Computed values

NF3 [Pa-3] (element: F) was studied in the Bethe-Salpeter equation for an X-ray absorption spectrum (on r²SCAN's bands), where its cross-section at the first peak of the F K edge by the Bethe-Salpeter equation equals 4.80 Mb.